DFT results

Cs6AlSb3 (space group P2_1/m, monoclinic) was studied in r²SCAN+rVV10, where its mass density equals 4.54 g/cm^3, its formation energy with respect to competing phases equals -51 meV/atom and its cohesive energy per atom equals 2.32 eV atom⁻¹.

Na23Sb7S32 (space group C2, monoclinic) was studied in r2SCAN, where its mass density equals 2.66 g/cm^3, its formation energy with respect to competing phases equals 19 meV/atom and its cohesive energy per atom equals 3.11 eV atom⁻¹.

LiBiSe2 (space group P-3m1, trigonal) was studied in r²SCAN+rVV10, where its mass density equals 6.45 g/cm^3, its formation energy with respect to competing phases equals 27 meV/atom and its cohesive energy per atom equals 3.19 eV atom⁻¹.

Ni3GeSi5 (space group P3m1, trigonal) was studied in r2SCAN, where its mass density equals 5.35 g/cm^3, its formation energy with respect to competing phases equals 45 meV/atom, its cohesive energy per atom equals 4.87 eV atom⁻¹ and its density of states at the Fermi energy equals 0.27 per eV per atom.

KSr4Ti2Ta6Ru16Sn8 (space group I4mm, tetragonal) was studied in r²SCAN+rVV10, where its mass density equals 9.21 g/cm^3, its formation energy with respect to competing phases equals 54 meV/atom, its cohesive energy per atom equals 5.97 eV atom⁻¹ and its density of states at the Fermi energy equals 0.34 per eV per atom.

Within r²SCAN+rVV10, TlErZnS3 (space group R3m) is found to have a mass density of 6.34 g/cm^3 and a formation energy with respect to competing phases of 38 meV/atom.

Within r²SCAN+rVV10, NeSF6 (space group Cmcm, orthorhombic) is found to have a mass density of 2.64 g/cm^3 and a cohesive energy per atom of 2.77 eV atom⁻¹.

Within r2SCAN, FeZrN2 (space group R-3m) is found to have a mass density of 6.62 g/cm^3, a formation energy with respect to competing phases of 104 meV/atom, a cohesive energy per atom of 5.98 eV atom⁻¹ and a density of states at the Fermi energy of 0.27 per eV per atom.

Na2BaLa2Ti4O13 (space group I4/mmm, tetragonal) was studied in r2SCAN, where its mass density equals 5.19 g/cm^3, its formation energy with respect to competing phases equals 7 meV/atom and its cohesive energy per atom equals 6.39 eV atom⁻¹.

Within r2SCAN, Bi5As11O23 (space group P1, triclinic) is found to have a mass density of 5.83 g/cm^3, a formation energy with respect to competing phases of 33 meV/atom and a cohesive energy per atom of 4.04 eV atom⁻¹.

Within r2SCAN, Hf3PdGe3 (space group C2/m) is found to have a mass density of 11.51 g/cm^3, a formation energy with respect to competing phases of 60 meV/atom, a cohesive energy per atom of 5.68 eV atom⁻¹ and a density of states at the Fermi energy of 0.36 per eV per atom.

Sn3BN3 (space group P6_3/m, hexagonal) was studied in r2SCAN, where its mass density equals 5.65 g/cm^3, its formation energy with respect to competing phases equals 205 meV/atom and its cohesive energy per atom equals 4.53 eV atom⁻¹.